{"compound": "substitutional Rh at the Si site 3.3 Å below the Ni/Si-terminated NiSi(010) surface", "system": "lattice constants ordered b < a < c", "method": "rev-vdW-DF2", "height h of Rh above the top atoms of the bare surface [Å]": -2.96, "Rh displacement from the ideal lattice site [Å]": 0.63, "distance between Rh and the closest Si atom [Å]": 2.37, "distance between Rh and the closest Ni atom [Å]": 2.55, "Rh Bader charge [e]": -0.54, "maximum relaxation distance of any host atom [Å]": 0.92}